Simulation summary

Within r2SCAN meta-GGA, CaPb(BO3)2 (R-3) is found to have an average volume per atom of 11.7 Å³ per atom.